Computed values

With r2SCAN+rVV10, we obtain for MnRh$_3$Sb$_4$ (#12) a lead of parallel spins over the best other order of -42 meV per magnetic atom.
Calculations on trivanadium pentoxide (#36) with r2SCAN+U yield a lead of parallel spins over the best other order of 2 meV per magnetic atom.
With r2SCAN, we obtain for ZrNb$_3$Fe$_8$ (#115) a lead of parallel spins over the best other order of 48 meV per magnetic atom.
Calculations on Nb$_6$CrGa$_3$N$_2$ (#155) with r2SCAN yield a lead of parallel spins over the best other order of -29 meV per magnetic atom.